Computed values

When the point defect Sc_Mg (site 2 of 2) in MgBiO3 in R3, No. 146 (1 in every 8 substituted) is calculated with PET-OMat-S (machine-learned potential), the substitutional energy is -2.9 eV.
When the point defect Hf_Nb in Ta4NbW5 in P4/mmm, No. 123 (1 in every 4 substituted) is calculated with r2SCAN, the substitutional energy is 0.7 eV.
We ran PET-MAD-S 1.6 (machine-learned potential) on the point defect Ta_Sr in SrRh2B2 in Fddd, No. 70 (1 in every 8 substituted) and found that its substitutional energy is 4.1 eV.
When the point defect Sb_Bi (site 2 of 2) in CaBi2HfO6 in R3, No. 146 (1 in every 6 substituted) is calculated with MACE-MPA-0 (machine-learned potential), the substitutional energy is 0.1 eV.
When the point defect Pb_Bi (12-fold site) in Ba2GaBi5 in I4mm, No. 107 (1 in every 20 substituted) is calculated with PET-OMat-S (machine-learned potential), the substitutional energy is 0.1 eV.
We ran optB88-vdW on Cs substituting for Ba (12-fold site) in Ba3Ti4O9 in R-3m (1 in 6) (remark: doubtful: it includes the strain energy of another functional's geometry) and found that its substitutional energy is 2.0 eV.
We ran PBEsol on the point defect N_O (site 4 of 4) in MgO8Cl2 in P2_1/c, No. 14 (1 in every 32 substituted) and found that its substitutional energy is 4.6 eV.
We ran r2SCAN on the point defect Ta_Ti in TiPtCu4 in F-43m, No. 216 (1 in every 4 substituted) and found that its substitutional energy is 0.6 eV.
When the point defect P_Se (2-fold site) in PtTeSe4 in C2/m, No. 12 (1 in every 24 substituted) is calculated with N12 (remark: doubtful: it includes the strain energy of another functional's geometry), the substitutional energy is 0.4 eV.
We ran HSE06 on Cd substituting for Na in Na2Ti6O13 in C2/m (1 in 4) and found that its substitutional energy is 3.1 eV.
We ran PBEsol on the point defect Mg_Sn in Co2Si-type Pd2Sn (1 in every 8 substituted) and found that its substitutional energy is -0.4 eV.
We ran r²SCAN+rVV10 on the point defect Bi_Ni in HfNi2Si2 in I4/mmm, No. 139 (1 in every 10 substituted) and found that its substitutional energy is 6.0 eV.
When the point defect Sn_In (next to 4 Ga and 8 In) in In6GaBi in P4/mmm, No. 123 (1 in every 24 substituted) is calculated with r2SCAN (remark: doubtful: the k-mesh, or the interpolation on it, may be too coarse), the substitutional energy is 0.5 eV.
When the point defect Sn_In (10-fold site) in RhIn5 in I4/mcm, No. 140 (1 in every 20 substituted) is calculated with r2SCAN, the substitutional energy is 0.3 eV.
When the point defect N_O (site 2 of 8) in Hf3ZrO8 in Pm, No. 6 (1 in every 16 substituted) is calculated with SevenNet-0 (machine-learned potential), the substitutional energy is 4.8 eV.
We ran PBEsol on the point defect Cu_Ni in NbNi3Se4 in P-43m, No. 215 (1 in every 12 substituted) and found that its substitutional energy is 0.0 eV.
We ran HSE06 on the point defect Li_Ge in phenacite-type Ge3N4 (1 in every 18 substituted) (remark: doubtful: it includes the strain energy of another functional's geometry) and found that its substitutional energy is 5.1 eV.
When the point defect Ag_Ir in Ca3Ir4Si4 in I-42m, No. 121 (1 in every 12 substituted) is calculated with optB88-vdW (remark: doubtful: it includes the strain energy of another functional's geometry), the substitutional energy is 1.8 eV.
We ran PBEsol on the point defect Zn_Al (next to 1 Ag, 6 Al and 5 Cu) in Ag3Cu2Al5 in Cm, No. 8 (1 in every 15 substituted) and found that its substitutional energy is -0.1 eV.
When As substituting for P (site 2 of 2) in B2PSb in R3m (1 in 18) is calculated with PET-MAD-S 1.6 (machine-learned potential), the substitutional energy is 0.4 eV.
We ran LDA on Bi substituting for Sn in Au5Sn in R32 (1 in 4) (remark: doubtful: it includes the strain energy of another functional's geometry) and found that its substitutional energy is 0.7 eV.
We ran OFR2 on the point defect Cu_Pt (site 3 of 4) in MoPt9In2 in P4/mmm, No. 123 (1 in every 18 substituted) (remark: doubtful: it includes the strain energy of another functional's geometry) and found that its substitutional energy is 0.3 eV.
When the point defect Cd_Ag in Ag2GeS3 in Cm, No. 8 (1 in every 12 substituted) is calculated with PBEsol+D3(BJ) (remark: doubtful: it includes the strain energy of another functional's geometry), the substitutional energy is -0.5 eV.
We ran r²SCAN-L on the point defect Ga_Pt in Mg4Pt2PdAu in R-3m, No. 166 (1 in every 8 substituted) (remark: doubtful: it includes the strain energy of another functional's geometry) and found that its substitutional energy is 1.4 eV.
We ran BEEF-vdW on the point defect Ag_Ni (site 2 of 7) in CoNi7Ge4 in Pm, No. 6 (1 in every 14 substituted) (remark: doubtful: it includes the strain energy of another functional's geometry) and found that its substitutional energy is 1.7 eV.
When the point defect P_Te (next to 2 Cd and 2 Zn) in CdZn2SeTe2 in Cm, No. 8 (1 in every 12 substituted) is calculated with MACE-MPA-0 (machine-learned potential), the substitutional energy is 0.7 eV.
We ran PBEsol on Pd substituting for Cu in delafossite LaCuO2 in R-3m (1 in 8) and found that its substitutional energy is 1.5 eV.
When the point defect In_Sn (site 2 of 4) in Sn2Si2Ge3 in Cm, No. 8 (1 in every 12 substituted) is calculated with r²SCAN+D3(BJ), the substitutional energy is 0.2 eV.
When Te substituting for S in Cu2CdSiSSe3 in Cm (1 in 4) is calculated with r2SCAN, the substitutional energy is 1.0 eV.
When the point defect Cu_Co in RbCoF3 in P4/mmm, No. 123 (1 in every 6 substituted) is calculated with r2SCAN (remark: doubtful: it includes the strain energy of another functional's geometry), the substitutional energy is -0.5 eV.
When Cu substituting for Ag (12-fold site) in YAg8Al4 in C2/m (1 in 16) is calculated with r2SCAN (remark: doubtful: it includes the strain energy of another functional's geometry), the substitutional energy is -0.1 eV.
We ran LDA on Ga substituting for Si in Si in Ia-3 (1 in 64) (remark: doubtful: it includes the strain energy of another functional's geometry) and found that its substitutional energy is 0.3 eV.